Computed values

Compound; Symmetry; System; Method; Remark; Result
NiCp(NO) adsorbed on Al/Ni-terminated NiAl(110) precovered with 10.7 H per nm²; -; 0.94 nm² cell; rev-vdW-DF2; the layer rearranges into a higher form than its reference, and a lower one may exist; "net charge of the adsorbed species by Bader analysis -1.66 e; work function change upon adsorption, ΔΦ -0.29 eV; highest harmonic wavenumber of the adsorbate 3158 cm^-1"
MFM capacitor at V = 0 (film: Pca21 HfO₂ (001), both electrodes: TiN (111) with N termination); -; 8 cation planes thick, rock-salt TiN strained to fit the film, abrupt single-domain model, polarization counted from cubic fluorite, at the interface that the polarization points toward; r2SCAN+rVV10; "not checked against measurements; an electrode reconstructed; the film reconstructed here"; "number of contacts per unit area between film Hf and electrode Ti atoms 22.9 per nm²; d_min(Hf_film–Ti_electrode) 3.11 angstrom; average length of interfacial contacts between Hf atoms of the film and Ti atoms of the electrode 3.51 angstrom"
reaction Si(SiH₃)F₂-SiH₃ + F⁻ (Si-Si cleavage, aqueous, Si cluster model); -; 4 extra explicit H2O, [etchant] = 1 M, associative pathway; r2SCAN-D4/SMD//B3LYP-D4; this method missed its lab check; "activation free energy at 25 °C (largest rise from the reactants or any earlier minimum) 59.4 kJ/mol; log₁₀(k_TST/s⁻¹) per bond (25 °C, [etchant] = 1 M) 2.4"
a-WO₃; -; reaction W-O + H2S → W-SH + H-O of one molecule with one W-O bond, mean of representative bonds, n = 3; r2SCAN on r2SCAN+rVV10 geometries; "barely checked against measurements; a learned potential made the glass; its cells are open ones, with large voids; probably about 0.2 eV too low, to judge by coupled cluster on molecules; the search is unsure in glasses with a metal; at some sites the attacked bond doesn't fully break; at some sites a higher saddle may lie on the way"; E_TS (vs. free gas + empty glass) 0.86 eV
rhombohedral (R3m) InGaZnO₄ in which 4% of the In is replaced by Zr ([Zr] = 4.9×10²⁰ cm⁻³); -; Ga and Zn on separate crystal planes, periodically arranged neutral dopants, cell fixed to the undoped r2SCAN one, spin-orbit interaction omitted; TASK on r2SCAN geometries; not checked against measurements; "doping-induced valence band edge shift (aligned at the host cores) -0.010 eV; spectral weight retained by the valence band edge 99 %; Zr character of the VBM 0.0 %; dopant-induced CB edge shift (host-core reference) 0.003 eV; unfolded weight at the conduction band edge E_c 99 %; Zr-projected weight of the conduction-band edge 0.2 %"
wurtzite AlN; P63mc; Si on Al's site next to a vacancy of N, charge +1, spin 1/2, about Cs symmetry, nucleus: N with 1 Si at 1.80 Å and 3 Al at 1.91 to 1.94 Å, 1.8 Å from the atom with the most spin; r2SCAN on HSE06 geometries; in a test radical the isotropic part was over 25% off the all-electron value; "¹⁴N isotropic hyperfine coupling constant 20.4 MHz; dipolar hyperfine coupling T of ¹⁴N (A∥ = A_iso + 2T) 2.44 MHz"
adsorbed CHC on the Al/Cu-terminated (001) facet of the η2 phase of CuAl (lattice parameters a > c > b); -; -; RPBE//rev-vdW-DF2; the same calculation in rev-vdW-DF2 missed its lab check; formation energy referenced to gas-phase CH₄ and H₂ 4.03 eV
gaseous InMe3; -; name: trimethylindium (TMIn); binary-encounter-Bethe (BEB) theory on G0W0 levels//ωB97X-D3(BJ); not checked against measurements; E(σ_max) for electron-impact ionization 72 eV